Calculated properties

Q: What does DFT-r2SCAN give for the Er-Mg-Ga compound Er<sub>2</sub>MgGa<sub>2</sub> (P4/mbm, #127)?
A: The work of adhesion to the (10−10) face of GaN calculated with the r²SCAN meta-GGA is 1.90 J/m² and the r2SCAN ratio of work of adhesion on GaN(10−10) to work of cohesion is 0.67.